{"compound": "low-cristobalite SiO2 (101) facet terminated by single silanols at 4.9/nm²", "system": "surface O atom (bonded to Si, and to Hf of the adsorbate; 0.4 Å below the adsorbate-free surface's top heavy atom) beside the adsorbed product of the step O-Hf(OEt)3* + H2O → O-Hf(OH)(OEt)2* + EtOH (earlier: Hf(OEt)4 monomer binds at O-H and loses OEt as EtOH), surface concentration Γ = 0.61 nm⁻²", "method": "PBEsol ΔSCF on r2SCAN+rVV10 geometries", "remark": "its lab check passed, but had no case like this; the product may have lower forms", "O 1s binding energy (referenced to the vacuum level of the adsorbate-free surface, calibrated to one measured line) [eV]": 536.98, "O 1s relative binding energy (substrate line set to zero) [eV]": -0.96}